First-principles data

Crystal  Space group  Case  Theory  Density of states within about 0.4 eV of the Fermi level [states/eV per atom]
Pd₃AuP₈  R3̄, no. 148  -  rev-vdW-DF2  0.354
BaAu₂Sn  P6₃/mmc, no. 194  Pb_Sn, 1 of 8 replaced  HSE06 hybrid DFT  0.386
MgSc₅Pt₄  P4/mmm, no. 123  -  r2SCAN+SOC  0.655
MAX-phase V₂GaC  -  -  MGGAC  0.549